At the r²SCAN level, As_Si at the Σ11 (113)[1-10] symmetric tilt grain boundary in CaF2-type NiSi2 (most energetically favourable site, 1 impurity atom per 0.72 nm²) shows a r_min(As–Ni) measured from the solute of 2.34 Å, a r_min(As–Si) measured from the solute of 2.37 Å, a Bader charge of the As solute of -0.39 e and a volume of the Voronoi polyhedron around the As solute of 16.5 Å³.